{"compound": "Pd3Pt5", "space_group": "R-3m, no. 166", "method": "DFT-PBEsol", "calculated band gap [eV]": 0.0}
{"compound": "Br6Cs2KMo", "space_group": "Fm-3m, no. 225", "method": "PBEsol+DMFT", "calculated band gap [eV]": 2.1}